{"compound": "monoclinic MgZn4Se3Te2", "space_group": "Cm", "system": "(001) in-plane biaxial strain of +2%", "method": "DFT-r2SCAN", "cell length a [Å]": 14.11, "b-axis lattice constant [Å]": 4.266, "lattice parameter c [Å]": 10.22, "mass density [g/cm^3]": 4.917, "⟨dNN⟩ [Å]": 2.517, "shortest Zn–X distance (X in the first shell) [Å]": 2.464}
{"compound": "h-BN-type MgO", "lab value": "MgO (Fm-3m): band gap = 7.6 eV", "method": "DD-r2SCANH", "calculated lowest direct bandgap [eV]": 6.907}
{"compound": "Sr2RuH6", "space_group": "Fm-3m", "method": "DD-r2SCANH", "calculated lowest direct bandgap [eV]": 4.710}
{"compound": "Zr2SSeTe2", "space_group": "P3m1", "system": "-3% biaxial strain in the (0001) plane, other dimensions held", "method": "rVV10", "remark": "without LO-TO splitting", "highest-frequency Γ mode without LO–TO splitting [cm^-1]": 298}
{"compound": "hexagonal Hf2GaN", "space_group": "P6_3/mmc", "system": "uniaxial strain ∥ [1-100]: +0.5%", "method": "PET-OMat-S (machine-learned potential)", "strain energy per atom [meV/atom]": 0.240, "tension-positive uniaxial stress [GPa]": 1.026}
{"compound": "CsCdGaCl6", "space_group": "P312", "system": "on the lattice of CsPbGaCl6", "method": "DFT-HSE06", "calculated lowest direct bandgap [eV]": 4.515}
{"compound": "orthorhombic NbRh2Zn", "space_group": "Immm", "method": "DFT-PBEsol", "electronic DOS in a window of about ±0.4 eV centered on the Fermi energy [states/eV per atom]": 0.781, "highest Gamma-point phonon wavenumber of the calculated cell [cm^-1]": 224.2}
{"compound": "In3P2N", "space_group": "P3m1", "method": "DFT (LDA)", "calculated E_gap [eV]": 0.00}
{"compound": "trigonal Sc2AlN3", "space_group": "P-3m1", "system": "(0001) in-plane biaxial strain of -0.5%", "method": "DFT-r2SCAN", "cell length a [Å]": 3.076, "lattice parameter c [Å]": 7.546, "mass density [g/cm^3]": 4.268, "⟨dNN⟩ [Å]": 2.159, "shortest N–X distance (X in the first shell) [Å]": 2.102, "longest N bond length in the first coordination shell [Å]": 2.215}
{"compound": "trigonal Cs3AgMoWO8", "space_group": "P3m1", "method": "AM05", "remark": "doubtful", "hole conductivity effective mass (directional harmonic mean) [m_e]": 4.902}
{"compound": "LaAgCu4", "space_group": "F-43m", "method": "DFT-r2SCAN", "electronic DOS in a window of about ±0.2 eV centered on the Fermi energy [states/eV per atom]": 0.511, "orientationally averaged unscreened plasma frequency [eV]": 3.512, "product of resistivity and electron mean free path, averaged over directions [10⁻¹⁶ Ω m²]": 19.23}
{"compound": "hexagonal Nb3C2As", "space_group": "P6_3/mmc", "method": "DFT-r2SCAN", "formation energy from the elements [eV/atom]": -0.70}
{"compound": "Cu3Au-type Mn3Ge", "system": "(001) in-plane biaxial strain of -2%", "method": "PET-OMat-S (machine-learned potential)", "mean atomic volume [Å^3/atom]": 12.0}
{"compound": "trigonal CuYSe2", "space_group": "P3m1", "lab value": "CuYSe2 (trigonal, P-3): density = 5.57 g/cm³ (X-ray)", "method": "DFT-r2SCAN", "mass density [g/cm^3]": 4.741, "⟨dNN⟩ [Å]": 2.575, "cell length a [Å]": 4.234, "Y-site bond length averaged over the 4 nearest neighbours [Å]": 2.708}
{"compound": "orthorhombic ordered CdSe0.6Te0.4", "space_group": "Imm2", "system": "(010) in-plane biaxial strain of -1.6%", "method": "DFT-HSE06", "remark": "without LO-TO splitting", "highest-frequency Γ mode without LO–TO splitting [cm^-1]": 191}
{"compound": "TaNi6Si4", "space_group": "P-6m2", "method": "HSE12s", "mean atomic volume [Å^3/atom]": 11.5}